## Ta2Mn [I4/mmm]
GGA-PBEsol results
electronic density of states near the Fermi level (within about 0.4 eV): 0.466 states/eV per atom

## monoclinic ordered Zr<sub>0.5</sub>Ti<sub>0.5</sub>Te<sub>0.75</sub>SeS<sub>0.25</sub> [Pm]
rev-vdW-DF2 results
electronic density of states near the Fermi level (within about 0.4 eV): 0.388 states/eV per atom
enthalpy of mixing ΔH<sub>mix</sub> from the P2/m end members ZrTiSe<sub>2</sub>S<sub>2</sub> and ZrTiTe<sub>2</sub>Se<sub>2</sub>: 8.228 meV/atom